First-principles data

DFT-r2SCAN gives Hf0.25Zr0.75O2 with the monoclinic P21/c structure, La acceptors on 6.25% of the cation sublattice, O-site vacancies (1.56%) providing charge compensation (stress-free, one quasi-random Zr23Hf7La2O63 cell) (remark: not checked against measurements) a theoretical bandgap energy (counting any defect levels) of 4.0 eV.
r2SCAN+rVV10 gives monoclinic (P21/c) ZrO2 with Eu on 6.25% of the cation sites and compensating vacancies on 1.56% of the O sites (stress-free, one quasi-random Zr30Eu2O63 cell) (remark: not checked against measurements; 4f levels left out) a theoretical bandgap energy (counting any defect levels) of 4.1 eV.
HSE06 on r2SCAN+rVV10 geometries gives Hf0.5Zr0.5O2, tetragonal, S.G. P42/nmc, C on 3.12% of anion sites, compensating O vacancies on 3.12% of O sites (stress-free, one quasi-random Hf16Zr16C2O60 cell) (remark: not checked against measurements) a theoretical bandgap energy (counting any defect levels) of 4.0 eV.
HSE06 on r2SCAN+rVV10 geometries predicts that polar orthorhombic (Pca21) ZrO2 with Al on 6.25% of the cation sites and Ta on 6.25% of the cation sites (clamped to the polar phase's (001) plane at -2% biaxial strain, in its own lowest orientation, one quasi-random Zr28Al2Ta2O64 cell) (remark: not checked against measurements) has a theoretical bandgap energy (counting any defect levels) of 5.3 eV.
HSE06 on r2SCAN+rVV10 geometries predicts that (Ca, Si) co-doped layered hexagonal AlN with 16.7% Ca and 16.7% Si on the cation sites, layers held flat (clamped to the wurtzite phase's (0001) plane at +2% biaxial strain, one quasi-random Al32Ca8Si8N48 cell) (remark: this method missed its lab check) has a theoretical bandgap energy (counting any defect levels) of 3.6 eV.
r2SCAN+rVV10 gives polar orthorhombic (Pca21) HfO2 with La on 6.25% of the cation sites and compensating vacancies on 1.56% of the O sites ((111) film at -1% biaxial strain, one quasi-random Hf30La2O63 cell) (remark: not checked against measurements) a theoretical bandgap energy (counting any defect levels) of 4.0 eV.
DFT-PBEsol gives a periodic (110) heterostructure of alternating SrTiO3 and SrHfO3 perovskite layers (1 and 3 cation planes in turn, stress-free, space group P21) (remark: not checked against measurements) a theoretical bandgap energy of 3.2 eV.
DFT (LDA) predicts that polar orthorhombic (Pca21) ZrO2 with Sc on 12.5% of the cation sites and compensating vacancies on 3.12% of the O sites ((001) film at +2% biaxial strain, one quasi-random Zr28Sc4O62 cell) (remark: not checked against measurements; the polar phase is strongly distorted) has a theoretical bandgap energy (counting any defect levels) of 3.5 eV.